## NiAl (CsCl prototype), Σ3 (111)[1-10] symmetric tilt grain boundary, Zr on Al site, lowest-energy site, one solute atom per 0.57 nm²
DFT (r2SCAN) results
nearest Ni neighbour distance from the Zr solute: 2.65 Å
nearest Al neighbour distance from the Zr solute: 3.00 Å
Q_Bader(Zr solute): 1.58 e
Voronoi cell volume of the Zr solute: 14.9 Å^3